First-principles data

formula	functional	remark	activation energy (E_a) relative to the adsorbed reactant state [eV]	TS energy vs. gas-phase reactant [eV]
reaction Ir(CH2CHCHCH2)(Cp)* → Ir(Cp)* + CH2CHCHCH2* on Ir(100)	r2SCAN+rVV10//rev-vdW-DF2	the same calculation in rev-vdW-DF2 missed its lab check; the path may rise further; only an estimate, as no saddle converged	1.72	-0.16